Calculated properties

cassiterite (SnO$_2$), gallium substitutional on tin next to the hydrogen interstitial, charge +1, spin 1/2, about C1 symmetry, nucleus: Sn with 6 O at 2.03 to 2.22 Å, 4.9 Å from the atom with the most spin by DFT-HSE06 (remark: the isotropic part lacks core polarization) → isotropic ¹¹⁹Sn hyperfine coupling constant A$_{iso}$ 12.8 MHz, anisotropic ¹¹⁹Sn hyperfine coupling constant b (A∥ = a + 2b) -0.65 MHz